First-principles data

Mg4AgAu2 (space group R-3m); DFT-r2SCAN; shear modulus 34.5 GPa; Young's modulus 89.1 GPa; Poisson ratio 0.29; density 7.39 g/cm³; hydrostatic bulk modulus 71.4 GPa; universal anisotropy index 0.12